Relaxed structures from a DFT study of a free-standing (111) film of 5 cation layers cut from polar orthorhombic (Pca21) Hf0.5Zr0.5O2; polar axis c, Hf and Zr in alternate planes, with 4 × (O replaced by 2 F) on each face per 45 Å² cell

They can include metastable forms, forms that only their symmetry keeps from distorting, and reference structures, such as a clean host or a free molecule. Many lattices were held, and may come from another functional. Learned potentials proposed many of the starting structures, and made any amorphous part.

A film (16 F, 10 Hf, 32 O and 10 Zr atoms), relaxed in r2SCAN+rVV10:
68
Lattice="7.1419 0 0 3.5415 6.3552 0 0 0 31.3" pbc="T T F"
F 3.563 4.588 7.008
F 5.986 1.749 7.805
F 8.312 3.178 8.275
F 5.842 4.513 8.423
O 8.907 5.676 8.827
F 0.8 0.28 8.88
O 3.713 2.514 8.886
Zr 3.561 4.593 8.876
Hf 5.235 1.282 9.488
Zr 1.973 1.788 9.662
Hf 7.41 4.612 9.687
O 3.424 0.247 10.14
F 6.828 2.553 10.127
O 2.064 3.705 10.488
F 4.897 4.671 10.625
F 6.36 0.177 10.961
O 4.599 2.1 11.492
O 1.611 1.397 11.631
O 7.216 4.591 11.806
Zr 3.549 0.469 12.438
Hf 8.86 3.372 12.64
Zr 5.353 3.669 12.574
O 3.377 4.533 12.75
Hf 7.258 0.243 12.839
O 6.988 2.294 13.231
O 5.507 5.757 13.335
O 5.231 0.152 13.43
O 2.931 2.05 13.716
O 8.242 4.08 14.488
O 5.166 3.489 14.603
O 0.147 0.243 14.926
Zr 7.079 2.475 15.425
O 3.409 0.137 15.53
Zr 8.932 5.724 15.546
Hf 5.277 5.37 15.615
Hf 3.61 2.257 15.705
O 5.46 1.458 16.199
O 3.384 4.297 16.24
O 1.645 2.076 16.369
O 6.536 4.065 16.686
O 4.8 6.014 17.511
O 8.672 5.628 17.581
O 3.675 2.128 17.871
Zr 3.479 4.511 18.423
Zr 1.797 1.41 18.492
O 6.962 2.081 18.456
Hf 7.084 4.296 18.639
Hf 5.27 1.021 18.673
O 8.938 3.523 18.897
O 5.139 3.916 19.394
O 6.887 6.22 19.419
O 10.179 6.048 19.732
O 4.74 1.601 20.517
F 1.918 1.681 20.579
F 7.21 3.718 20.734
Zr 3.399 0.382 21.612
Zr 5.186 3.324 21.577
O 5.27 5.475 21.657
O 3.219 3.852 21.774
F 6.995 1.692 21.946
Hf 10.424 5.958 21.891
O 8.391 5.458 22.105
Hf 8.489 3.31 22.512
F 4.542 1.8 22.879
F 2.154 1.448 22.968
F 6.521 3.713 23.146
F 3.46 6.068 23.778
F 8.887 3.692 24.292

A film (16 F, 10 Hf, 32 O and 10 Zr atoms), relaxed in r2SCAN+rVV10:
68
Lattice="7.1419 0 0 3.5415 6.3552 0 0 0 31.4" pbc="T T F"
F 3.568 4.522 7.004
F 5.995 1.686 7.8
F 8.324 3.116 8.26
F 5.847 4.446 8.411
O 8.911 5.61 8.82
F 0.806 0.211 8.874
O 3.718 2.446 8.879
Zr 3.565 4.526 8.872
Hf 5.243 1.216 9.481
Zr 1.977 1.723 9.651
Hf 7.415 4.544 9.673
O 3.427 0.179 10.131
F 6.841 2.484 10.112
O 2.069 3.639 10.48
F 4.901 4.599 10.617
F 6.369 0.11 10.956
O 4.614 2.031 11.475
O 1.614 1.335 11.621
O 7.218 4.521 11.793
Zr 3.552 0.394 12.408
Hf 8.854 3.306 12.631
Zr 5.355 3.6 12.569
Hf 0.122 0.188 12.842
O 3.376 4.467 12.754
O 6.99 2.23 13.239
O 5.514 5.693 13.319
O 5.229 0.078 13.413
O 2.955 1.988 13.679
O 8.227 4.006 14.486
O 5.186 3.429 14.602
O 0.155 0.179 14.923
O 3.414 0.072 15.509
Zr 7.075 2.44 15.489
Zr 8.941 5.65 15.507
Hf 3.633 2.182 15.637
Hf 5.293 5.311 15.615
O 5.45 1.37 16.165
O 3.375 4.22 16.176
O 1.689 1.993 16.327
O 6.496 4.017 16.737
O 8.659 5.541 17.538
O 4.768 5.953 17.508
O 3.737 2.127 17.842
O 6.943 2.019 18.312
Zr 3.473 4.346 18.308
Zr 1.807 1.372 18.426
Hf 5.299 0.941 18.583
O 8.905 3.405 18.802
Hf 7.092 4.248 18.787
O 5.122 3.978 19.447
O 6.952 6.334 19.442
O 10.045 5.807 19.605
F 1.18 1.116 20.415
F 3.257 2.482 20.524
O 5.39 1.418 20.622
O 7.213 3.735 20.823
Zr 3.48 0.676 21.491
Zr 5.242 3.421 21.517
Hf 10.306 6.319 21.523
F 5.367 5.693 21.786
O 3.328 4.362 22.072
O 8.407 5.776 22.204
Hf 8.494 3.687 22.533
F 7.038 1.565 22.678
F 2.214 1.788 22.709
F 4.523 2.01 22.826
F 6.43 3.931 23.152
F 8.694 3.891 24.396

A film (16 F, 10 Hf, 32 O and 10 Zr atoms), relaxed in r2SCAN+rVV10:
68
Lattice="7.1419 0 0 3.5415 6.3552 0 0 0 32.5" pbc="T T F"
F 3.467 4.601 7.002
F 5.879 1.752 7.8
F 8.209 3.185 8.273
F 5.734 4.519 8.431
O 8.806 5.681 8.826
F 0.688 0.29 8.887
O 3.609 2.521 8.882
Zr 3.459 4.599 8.87
Hf 5.131 1.29 9.485
Zr 1.871 1.793 9.662
Hf 7.31 4.618 9.687
O 3.32 0.254 10.131
F 6.72 2.56 10.125
O 9.1 3.706 10.491
F 4.775 4.687 10.634
F 6.232 0.186 10.974
O 4.48 2.113 11.493
O 1.504 1.392 11.627
O 7.111 4.604 11.801
Zr 3.441 0.472 12.431
Hf 8.75 3.373 12.64
Zr 5.246 3.675 12.581
Hf 7.156 0.249 12.842
O 3.262 4.542 12.767
O 6.882 2.303 13.218
O 5.407 5.758 13.348
O 5.115 0.178 13.445
O 2.806 2.044 13.72
O 8.107 4.098 14.477
O 5.059 3.469 14.605
O 7.182 0.262 14.916
Zr 6.965 2.49 15.426
Zr 8.843 5.718 15.531
O 3.302 0.14 15.589
Hf 5.165 5.375 15.645
Hf 3.502 2.245 15.703
O 3.274 4.289 16.182
O 5.368 1.437 16.263
O 1.526 2.125 16.371
O 6.38 4.056 16.714
O 4.55 6.065 17.488
O 8.634 5.538 17.571
O 3.6 2.235 17.86
Zr 3.36 4.447 18.355
Hf 5.138 1.029 18.608
Zr 1.684 1.395 18.559
O 6.814 2.126 18.593
Hf 7.084 4.261 18.68
O 8.888 3.43 19.02
O 6.827 6.309 19.122
O 5.045 4.075 19.404
O 9.883 5.955 19.751
O 1.418 0.936 20.536
O 4.566 1.677 20.505
O 7.131 4.343 20.789
Zr 3.232 0.049 21.223
Zr 5.462 3.369 21.386
F 3.201 3.97 21.562
Hf 3.476 6.233 21.595
O 5.228 5.345 22.091
F 6.709 1.793 22.152
F 8.583 6.135 22.223
F 2.741 1.501 22.841
F 4.769 3.018 23.338
F 7.997 3.65 23.489
Hf 2.736 3.385 23.665
F 3.217 5.347 23.666
F 2.875 2.998 25.498
